Relaxed structures from a DFT study of these cases:
- the reaction Zr(NH2)3* + F* + NH3(g) → Zr(NH2)4* + HF(g) at the added Zr atom (originally bonded to 6 F) on β-ZrF4(100) with one added ZrF4 unit
- the reaction Zr(NH2)4* → Zr(NH2)4(g) at the added Zr atom (originally bonded to 6 F) on β-ZrF4(100) with one added ZrF4 unit
- the reaction Zr* + 4 F* → ZrF4(g) at the added Zr atom (originally bonded to 6 F) on β-ZrF4(100) with one added ZrF4 unit
- the reaction Zr* + 4 F* + 4 NH3(g) → Zr(NH2)4(g) + 4 HF(g) at the added Zr atom (originally bonded to 6 F) on β-ZrF4(100) with one added ZrF4 unit
- the etch reaction ZrF4(s) + 4 NH3(g) → Zr(NH2)4(g) + 4 HF(g) of bulk ZrF4 (C2/c)
- the added Zr atom (originally bonded to 6 F) carrying 3 NH2 (the surface has 3 F fewer) on β-ZrF4(100) with one added ZrF4 unit
- the added Zr atom (originally bonded to 6 F) carrying 4 NH2 (the surface has 4 F fewer) on β-ZrF4(100) with one added ZrF4 unit

They can include metastable forms and reference structures, such as a clean host or a free molecule. Learned potentials proposed many of the starting structures, and made any amorphous part.

A slab (F128H8N4Zr33), relaxed in r2SCAN+rVV10 with the first 54 atoms held:
173
Lattice="12.5928 0 0 3.1541 12.1914 0 0 0 35" pbc="T T F"
F 8.293 0.229 6.013
F 3.203 1.425 6
F 3.574 6.325 6.014
F 11.076 7.521 6
F 10.513 4.226 6.604
F 6.764 6.041 6.618
F 5.794 10.322 6.604
F 14.638 12.137 6.617
F 1.495 4.386 6.896
F 9.369 10.482 6.896
F 5.878 0.895 7.079
F 13.751 6.991 7.079
F 4.005 3.724 7.285
F 11.879 9.819 7.285
Zr 4.113 1.719 7.613
Zr 2.83 5.574 7.57
Zr 11.987 7.815 7.613
Zr 10.704 11.67 7.57
F 10.845 2.102 8.087
F 6.126 8.197 8.088
F 8.74 5.354 8.188
F 4.021 11.45 8.188
F 11.486 5.972 8.32
F 6.767 12.068 8.32
F 4.787 5.819 8.4
F 12.66 11.915 8.4
Zr 11.532 0.152 8.48
Zr 10.416 4.125 8.471
Zr 6.812 6.248 8.48
Zr 5.697 10.221 8.471
F 7.436 0.999 9.049
F 2.662 2.151 9
F 2.717 7.094 9.049
F 10.536 8.247 9.001
F 0.376 1.393 9.327
F 5.309 2.244 9.284
F 8.855 3.015 9.265
F 12.305 3.808 9.312
F 6.688 4.335 9.289
F 8.249 7.488 9.327
F 13.182 8.34 9.285
F 4.135 9.111 9.265
F 7.586 9.904 9.312
F 14.561 10.431 9.289
F 2.225 4.56 9.396
F 10.1 10.656 9.396
F 10.72 0.757 10.428
Zr 7.088 2.545 10.386
Zr 1.327 2.974 10.4
F 10.132 5.055 10.414
F 6.001 6.853 10.428
Zr 2.369 8.641 10.386
Zr 9.201 9.069 10.4
F 5.413 11.15 10.414
F 6.217 0.936 11.417
F 1.84 1.191 11.449
F 11.012 9.465 11.425
F 8.644 1.641 11.483
F 3.076 3.347 11.506
F 8.035 4.052 11.456
F 13.38 4.646 11.542
F 14.05 7.063 11.462
F 9.714 7.296 11.453
F 3.913 7.736 11.492
F 3.31 10.154 11.459
F 12.29 2.453 11.569
F 5.629 3.482 11.556
F 7.561 8.55 11.56
F 13.502 9.559 11.564
F 8.688 10.712 11.581
Zr 9.38 5.388 12.342
Zr 4.666 11.49 12.343
F 12.221 0.102 12.369
Zr 10.609 1.465 12.371
F 10.306 3.491 12.375
F 7.481 6.181 12.357
Zr 5.893 7.554 12.362
F 5.565 9.574 12.378
F 5.07 5.683 12.729
F 11.385 5.689 12.803
F 6.664 11.766 12.777
F 12.982 11.775 12.77
F 4.573 1.783 13.053
F 2.669 5.147 13.148
Zr 12.156 9.91 13.148
F 10.587 11.337 13.13
Zr 4.295 3.813 13.178
Zr 13.394 5.976 13.176
Zr 8.68 12.107 13.154
F 12.462 7.891 13.265
F 10.355 8.998 13.781
F 6.865 1.316 13.947
F 2.221 7.35 13.928
F 1.506 0.673 13.981
F 9.283 1.796 13.954
F 13.097 3.985 14.026
F 8.623 4.301 13.999
F 9.333 6.714 13.965
F 4.608 7.868 13.983
F 14.124 9.764 14.042
F 3.917 10.436 14.022
F 11.789 1.85 14.105
F 6.177 3.644 14.092
F 7.12 7.974 14.075
F 8.335 10.263 14.149
F 2.728 2.823 14.157
F 4.818 0.341 15.084
Zr 7.82 2.732 15.129
F 4.166 4.689 15.103
F 12.847 6.195 15.135
Zr 8.886 8.428 15.111
Zr 3.102 8.807 15.078
F 12.004 10.553 15.117
Zr 0.961 2.298 15.177
F 10.772 7.67 15.787
F 8.216 0.835 16.072
F 13.907 8.307 16.123
F 4.893 9.293 16.075
F 12.74 0.626 16.235
F 9.604 3.05 16.158
F 3.546 7.08 16.234
F 2.543 1.447 16.334
F 6.148 2.229 16.317
F 1.868 3.905 16.276
F 7.412 4.364 16.344
F 9.812 9.922 16.313
F 8.341 6.847 16.382
F 7.457 9.156 16.433
F 2.692 10.245 16.55
F 12.166 2.995 16.565
Zr 4.506 1.144 17.046
Zr 3.353 5.144 17.027
Zr 12.358 7.272 17.036
Zr 11.235 11.226 17.063
F 6.774 11.46 17.121
F 13.304 11.76 17.172
F 4.101 3.193 17.293
F 11.523 5.446 17.272
F 5.367 5.601 17.341
F 14.117 6.095 17.363
F 9.368 12.132 17.401
F 12.085 9.334 17.454
F 9.324 4.883 17.886
Zr 7.372 5.768 17.938
Zr 5.967 9.659 17.879
Zr 15.21 11.74 17.918
Zr 10.604 3.19 18.052
F 10.439 7.495 18.242
F 6.536 7.631 18.197
F 4.574 11.381 18.238
F 9.284 1.835 18.403
F 11.799 1.435 18.624
F 4.358 8.92 18.646
H 13.046 4.435 18.817
F 4.312 1.117 18.919
F 3.262 5.083 18.926
F 11.317 11.305 18.942
F 6.938 4.332 19.126
N 12.652 7.149 19.213
N 12.174 4.211 19.286
F 7.042 9.959 19.422
H 13.543 6.785 19.535
F 14.65 10.891 19.507
Zr 10.722 5.977 19.639
N 8.493 6.523 19.729
H 12.518 8.057 19.655
H 8.403 7.535 19.815
H 12.416 3.732 20.149
N 9.877 3.909 20.064
H 8.873 3.768 20.151
H 8.064 6.139 20.569
H 10.309 3.425 20.846
F 10.924 6.468 21.459

A slab (F128H8N4Zr33), relaxed in r2SCAN+rVV10 with the first 54 atoms held:
173
Lattice="12.5928 0 0 3.1541 12.1914 0 0 0 35" pbc="T T F"
F 8.293 0.229 6.013
F 3.203 1.425 6
F 3.574 6.325 6.014
F 11.076 7.521 6
F 10.513 4.226 6.604
F 6.764 6.041 6.618
F 5.794 10.322 6.604
F 14.638 12.137 6.617
F 1.495 4.386 6.896
F 9.369 10.482 6.896
F 5.878 0.895 7.079
F 13.751 6.991 7.079
F 4.005 3.724 7.285
F 11.879 9.819 7.285
Zr 4.113 1.719 7.613
Zr 2.83 5.574 7.57
Zr 11.987 7.815 7.613
Zr 10.704 11.67 7.57
F 10.845 2.102 8.087
F 6.126 8.197 8.088
F 8.74 5.354 8.188
F 4.021 11.45 8.188
F 11.486 5.972 8.32
F 6.767 12.068 8.32
F 4.787 5.819 8.4
F 12.66 11.915 8.4
Zr 11.532 0.152 8.48
Zr 10.416 4.125 8.471
Zr 6.812 6.248 8.48
Zr 5.697 10.221 8.471
F 7.436 0.999 9.049
F 2.662 2.151 9
F 2.717 7.094 9.049
F 10.536 8.247 9.001
F 0.376 1.393 9.327
F 5.309 2.244 9.284
F 8.855 3.015 9.265
F 12.305 3.808 9.312
F 6.688 4.335 9.289
F 8.249 7.488 9.327
F 13.182 8.34 9.285
F 4.135 9.111 9.265
F 7.586 9.904 9.312
F 14.561 10.431 9.289
F 2.225 4.56 9.396
F 10.1 10.656 9.396
F 10.72 0.757 10.428
Zr 7.088 2.545 10.386
Zr 1.327 2.974 10.4
F 10.132 5.055 10.414
F 6.001 6.853 10.428
Zr 2.369 8.641 10.386
Zr 9.201 9.069 10.4
F 5.413 11.15 10.414
F 6.232 0.949 11.434
F 11.021 9.445 11.413
F 3.315 10.151 11.449
F 1.838 1.2 11.454
F 8.647 1.642 11.49
F 3.087 3.359 11.499
F 5.631 3.506 11.54
F 8.036 4.048 11.465
F 13.393 4.651 11.533
F 14.052 7.065 11.451
F 9.706 7.294 11.456
F 3.92 7.741 11.495
F 12.278 2.462 11.56
F 7.551 8.551 11.554
F 13.514 9.563 11.584
F 8.685 10.707 11.582
F 12.229 0.106 12.345
Zr 9.379 5.389 12.347
Zr 4.665 11.48 12.334
Zr 10.602 1.464 12.369
F 10.296 3.49 12.394
F 7.48 6.182 12.362
Zr 5.893 7.561 12.373
F 5.572 9.584 12.403
F 6.676 11.784 12.742
F 5.08 5.692 12.754
F 11.386 5.684 12.798
F 12.998 11.778 12.783
F 10.597 11.347 13.048
F 4.625 1.8 13.053
Zr 12.142 9.915 13.145
Zr 4.31 3.819 13.163
F 2.678 5.158 13.169
Zr 13.396 5.982 13.17
Zr 8.681 12.102 13.166
F 12.445 7.891 13.253
F 10.348 9.023 13.784
F 2.215 7.392 13.893
F 1.528 0.624 13.97
F 9.27 1.798 13.981
F 13.099 3.969 13.975
F 8.628 4.319 14.028
F 9.34 6.718 13.965
F 4.603 7.881 13.998
F 3.86 10.418 14.008
F 6.873 1.238 14.067
F 11.796 1.837 14.076
F 2.725 2.786 14.072
F 6.226 3.633 14.073
F 7.137 7.985 14.073
F 14.056 9.77 14.111
F 8.358 10.288 14.18
F 4.74 0.364 15.066
Zr 0.999 2.285 15.098
F 4.179 4.599 15.102
F 12.898 6.177 15.123
Zr 8.901 8.414 15.138
Zr 3.062 8.807 15.098
F 11.944 10.664 15.101
Zr 7.819 2.747 15.158
F 10.828 7.668 15.736
F 9.646 3.129 16.142
F 4.847 9.298 16.082
F 12.739 0.641 16.164
F 8.249 0.962 16.247
F 1.894 3.899 16.201
F 3.516 7.044 16.221
F 13.904 8.264 16.179
F 2.536 1.449 16.306
F 6.084 2.282 16.304
F 12.209 3.029 16.446
F 8.38 6.834 16.41
F 7.446 9.144 16.419
F 9.815 9.882 16.353
F 7.523 4.315 16.493
F 15.241 10.272 16.575
Zr 4.488 1.148 17.035
Zr 3.348 5.126 17.032
F 11.491 5.324 17.121
Zr 12.327 7.228 17.095
Zr 11.228 11.229 17.063
F 6.776 11.451 17.092
F 5.384 5.49 17.223
F 13.285 11.834 17.225
F 9.356 12.129 17.318
F 4.029 3.169 17.385
F 14.062 6.017 17.417
F 12.09 9.353 17.439
Zr 10.775 3.429 17.891
Zr 5.93 9.689 17.854
Zr 15.22 11.83 17.889
Zr 7.329 5.825 17.993
F 6.291 7.611 18.005
F 10.458 7.449 18.129
F 4.588 11.47 18.174
F 9.322 4.94 18.312
F 11.845 1.589 18.462
F 4.322 9.067 18.721
F 9.438 2.388 18.761
F 4.331 1.046 18.909
F 3.349 5.203 18.927
F 11.292 11.357 18.938
F 6.784 4.628 19.349
N 12.614 7.191 19.257
F 7.136 9.831 19.327
H 12.695 4.638 19.379
H 8.283 7.977 19.457
N 11.73 4.37 19.56
H 13.51 6.84 19.585
N 8.331 6.97 19.609
F 14.722 11.121 19.562
H 12.512 8.123 19.659
Zr 10.471 6.354 20.007
H 11.714 3.885 20.453
H 7.806 6.803 20.465
H 9.419 4.112 21.336
F 10.686 7.727 21.305
N 9.778 5.054 21.44
H 9.447 5.411 22.329

A slab (F128H8N4Zr33), relaxed in r2SCAN+rVV10 with the first 54 atoms held:
173
Lattice="12.5928 0 0 3.1541 12.1914 0 0 0 35" pbc="T T F"
F 8.293 0.229 6.013
F 3.203 1.425 6
F 3.574 6.325 6.014
F 11.076 7.521 6
F 10.513 4.226 6.604
F 6.764 6.041 6.618
F 5.794 10.322 6.604
F 14.638 12.137 6.617
F 1.495 4.386 6.896
F 9.369 10.482 6.896
F 5.878 0.895 7.079
F 13.751 6.991 7.079
F 4.005 3.724 7.285
F 11.879 9.819 7.285
Zr 4.113 1.719 7.613
Zr 2.83 5.574 7.57
Zr 11.987 7.815 7.613
Zr 10.704 11.67 7.57
F 10.845 2.102 8.087
F 6.126 8.197 8.088
F 8.74 5.354 8.188
F 4.021 11.45 8.188
F 11.486 5.972 8.32
F 6.767 12.068 8.32
F 4.787 5.819 8.4
F 12.66 11.915 8.4
Zr 11.532 0.152 8.48
Zr 10.416 4.125 8.471
Zr 6.812 6.248 8.48
Zr 5.697 10.221 8.471
F 7.436 0.999 9.049
F 2.662 2.151 9
F 2.717 7.094 9.049
F 10.536 8.247 9.001
F 0.376 1.393 9.327
F 5.309 2.244 9.284
F 8.855 3.015 9.265
F 12.305 3.808 9.312
F 6.688 4.335 9.289
F 8.249 7.488 9.327
F 13.182 8.34 9.285
F 4.135 9.111 9.265
F 7.586 9.904 9.312
F 14.561 10.431 9.289
F 2.225 4.56 9.396
F 10.1 10.656 9.396
F 10.72 0.757 10.428
Zr 7.088 2.545 10.386
Zr 1.327 2.974 10.4
F 10.132 5.055 10.414
F 6.001 6.853 10.428
Zr 2.369 8.641 10.386
Zr 9.201 9.069 10.4
F 5.413 11.15 10.414
F 6.232 0.946 11.434
F 1.842 1.196 11.45
F 11.015 9.448 11.424
F 8.647 1.642 11.49
F 3.079 3.358 11.506
F 5.622 3.503 11.533
F 8.032 4.048 11.465
F 13.392 4.652 11.538
F 14.052 7.063 11.452
F 9.708 7.294 11.455
F 3.917 7.738 11.492
F 3.312 10.152 11.453
F 12.287 2.458 11.564
F 7.555 8.55 11.556
F 13.508 9.559 11.579
F 8.685 10.709 11.582
Zr 9.38 5.386 12.345
Zr 4.665 11.485 12.335
F 12.225 0.105 12.355
Zr 10.605 1.464 12.37
F 10.302 3.486 12.377
F 7.481 6.181 12.362
Zr 5.891 7.561 12.369
F 5.569 9.583 12.388
F 5.077 5.693 12.748
F 11.387 5.682 12.804
F 6.67 11.775 12.756
F 12.988 11.776 12.777
F 4.61 1.792 13.049
Zr 12.145 9.912 13.15
F 10.592 11.334 13.078
Zr 4.312 3.817 13.164
F 2.68 5.16 13.176
Zr 13.4 5.986 13.17
Zr 8.678 12.1 13.167
F 12.448 7.89 13.254
F 10.359 9.009 13.806
F 2.211 7.396 13.9
F 1.526 0.649 13.97
F 6.872 1.245 14.038
F 9.281 1.789 13.979
F 6.223 3.619 14.048
F 13.104 3.98 13.99
F 8.649 4.301 14.021
F 9.335 6.715 13.963
F 4.602 7.896 13.991
F 3.876 10.436 14.011
F 11.8 1.849 14.082
F 2.736 2.801 14.101
F 7.128 7.982 14.072
F 14.07 9.781 14.091
F 8.355 10.276 14.175
F 4.752 0.352 15.074
Zr 0.996 2.298 15.118
Zr 7.819 2.735 15.15
F 4.203 4.625 15.101
F 12.879 6.186 15.129
Zr 8.887 8.404 15.133
Zr 3.072 8.826 15.098
F 11.96 10.627 15.125
F 10.807 7.635 15.762
F 4.842 9.32 16.095
F 12.744 0.649 16.183
F 8.228 0.902 16.211
F 9.605 3.06 16.193
F 1.899 3.906 16.219
F 3.514 7.069 16.197
F 13.891 8.288 16.16
F 2.538 1.459 16.325
F 6.105 2.246 16.304
F 7.429 4.349 16.367
F 8.345 6.837 16.389
F 7.429 9.15 16.419
F 9.809 9.867 16.356
F 12.189 3.032 16.47
F 15.218 10.299 16.562
Zr 4.49 1.146 17.043
Zr 3.374 5.145 17.021
Zr 12.346 7.227 17.07
Zr 11.215 11.21 17.067
F 6.76 11.459 17.121
F 11.59 5.319 17.214
F 5.382 5.654 17.234
F 4.076 3.193 17.347
F 13.257 11.836 17.282
F 9.348 12.108 17.346
F 14.111 6.053 17.375
F 12.084 9.327 17.459
Zr 10.764 3.452 17.941
Zr 5.957 9.66 17.886
Zr 15.212 11.84 17.901
Zr 7.361 5.758 17.986
F 9.259 4.868 18.052
F 10.451 7.441 18.16
F 6.545 7.645 18.209
F 4.554 11.396 18.21
F 11.877 1.597 18.502
F 4.35 8.924 18.657
F 9.459 2.37 18.808
F 4.337 1.087 18.918
F 3.35 5.184 18.919
F 11.233 11.258 18.961
F 6.73 4.363 19.107
N 12.717 7.213 19.246
F 7.003 9.989 19.441
H 13.557 6.699 19.495
F 14.695 11.063 19.543
H 12.857 8.16 19.594
N 11.47 4.443 19.728
H 12.483 4.556 19.731
N 8.357 6.53 19.84
H 7.98 7.444 20.091
Zr 10.618 6.747 20.151
H 10.704 9.493 20.376
H 11.249 3.952 20.593
H 8.058 5.91 20.593
N 10.596 8.623 20.89
F 10.495 5.973 21.908
H 10.565 8.837 21.879

A slab (F128H8N4Zr33), relaxed in r2SCAN+rVV10 with the first 54 atoms held:
173
Lattice="12.5928 0 0 3.1541 12.1914 0 0 0 35" pbc="T T F"
F 8.293 0.229 6.013
F 3.203 1.425 6
F 3.574 6.325 6.014
F 11.076 7.521 6
F 10.513 4.226 6.604
F 6.764 6.041 6.618
F 5.794 10.322 6.604
F 14.638 12.137 6.617
F 1.495 4.386 6.896
F 9.369 10.482 6.896
F 5.878 0.895 7.079
F 13.751 6.991 7.079
F 4.005 3.724 7.285
F 11.879 9.819 7.285
Zr 4.113 1.719 7.613
Zr 2.83 5.574 7.57
Zr 11.987 7.815 7.613
Zr 10.704 11.67 7.57
F 10.845 2.102 8.087
F 6.126 8.197 8.088
F 8.74 5.354 8.188
F 4.021 11.45 8.188
F 11.486 5.972 8.32
F 6.767 12.068 8.32
F 4.787 5.819 8.4
F 12.66 11.915 8.4
Zr 11.532 0.152 8.48
Zr 10.416 4.125 8.471
Zr 6.812 6.248 8.48
Zr 5.697 10.221 8.471
F 7.436 0.999 9.049
F 2.662 2.151 9
F 2.717 7.094 9.049
F 10.536 8.247 9.001
F 0.376 1.393 9.327
F 5.309 2.244 9.284
F 8.855 3.015 9.265
F 12.305 3.808 9.312
F 6.688 4.335 9.289
F 8.249 7.488 9.327
F 13.182 8.34 9.285
F 4.135 9.111 9.265
F 7.586 9.904 9.312
F 14.561 10.431 9.289
F 2.225 4.56 9.396
F 10.1 10.656 9.396
F 10.72 0.757 10.428
Zr 7.088 2.545 10.386
Zr 1.327 2.974 10.4
F 10.132 5.055 10.414
F 6.001 6.853 10.428
Zr 2.369 8.641 10.386
Zr 9.201 9.069 10.4
F 5.413 11.15 10.414
F 6.228 0.95 11.434
F 11.021 9.447 11.415
F 3.316 10.151 11.449
F 1.838 1.2 11.454
F 8.646 1.641 11.49
F 3.089 3.358 11.498
F 5.631 3.505 11.542
F 8.036 4.048 11.465
F 13.393 4.65 11.533
F 14.053 7.065 11.451
F 9.707 7.295 11.455
F 3.92 7.741 11.496
F 12.278 2.463 11.56
F 7.552 8.552 11.556
F 13.515 9.563 11.585
F 8.686 10.708 11.58
F 12.229 0.105 12.345
Zr 9.379 5.389 12.346
Zr 4.665 11.48 12.334
Zr 10.602 1.465 12.368
F 10.296 3.49 12.394
F 7.481 6.182 12.36
Zr 5.893 7.561 12.374
F 5.573 9.584 12.405
F 6.676 11.787 12.741
F 5.08 5.692 12.755
F 11.385 5.684 12.798
F 12.997 11.778 12.782
F 4.626 1.801 13.063
Zr 12.143 9.915 13.146
F 10.595 11.347 13.053
Zr 4.309 3.819 13.163
F 2.679 5.159 13.167
Zr 13.395 5.982 13.17
Zr 8.682 12.101 13.166
F 12.445 7.891 13.251
F 10.352 9.024 13.787
F 2.213 7.391 13.895
F 1.529 0.621 13.97
F 9.272 1.8 13.982
F 13.098 3.971 13.976
F 8.628 4.321 14.029
F 9.34 6.721 13.964
F 4.6 7.88 13.998
F 3.857 10.417 14.007
F 6.876 1.245 14.06
F 11.797 1.836 14.075
F 2.72 2.788 14.065
F 6.226 3.639 14.075
F 7.132 7.978 14.077
F 14.055 9.768 14.113
F 8.351 10.279 14.17
F 4.756 0.352 15.07
Zr 1 2.284 15.096
F 4.175 4.596 15.104
F 12.897 6.18 15.122
Zr 8.899 8.416 15.136
Zr 3.061 8.805 15.1
F 11.947 10.667 15.101
Zr 7.818 2.75 15.157
F 10.819 7.673 15.744
F 9.648 3.132 16.138
F 4.847 9.299 16.079
F 12.743 0.641 16.165
F 8.247 0.963 16.245
F 1.894 3.893 16.202
F 3.517 7.041 16.224
F 13.906 8.261 16.185
F 2.545 1.446 16.296
F 6.083 2.283 16.301
F 9.809 9.895 16.345
F 12.209 3.027 16.443
F 8.379 6.833 16.411
F 7.447 9.142 16.423
F 7.525 4.314 16.5
F 15.242 10.273 16.575
Zr 4.49 1.146 17.036
Zr 3.345 5.123 17.033
F 11.479 5.323 17.105
Zr 12.326 7.225 17.098
Zr 11.229 11.231 17.063
F 6.779 11.449 17.091
F 5.384 5.481 17.228
F 13.285 11.835 17.226
F 9.359 12.135 17.331
F 4.027 3.166 17.389
F 14.057 6.007 17.417
F 12.081 9.352 17.433
Zr 10.778 3.428 17.887
Zr 5.924 9.69 17.852
Zr 15.221 11.831 17.89
Zr 7.326 5.832 17.992
F 6.275 7.611 18
F 10.457 7.436 18.139
F 4.591 11.475 18.172
F 9.32 4.934 18.326
F 11.846 1.59 18.461
F 4.312 9.075 18.716
F 9.436 2.386 18.751
F 4.324 1.045 18.91
F 3.347 5.203 18.928
F 11.295 11.35 18.938
N 12.619 7.201 19.249
F 7.128 9.831 19.328
F 6.795 4.649 19.368
H 12.719 4.64 19.353
H 8.309 8.005 19.396
N 11.755 4.374 19.539
H 13.515 6.859 19.582
N 8.339 7.003 19.583
F 14.726 11.132 19.567
H 12.496 8.126 19.659
Zr 10.454 6.326 20.002
H 11.729 3.88 20.427
H 7.807 6.87 20.441
H 9.103 4.147 21.137
N 9.641 4.985 21.326
F 10.752 7.588 21.392
H 9.525 5.222 22.304
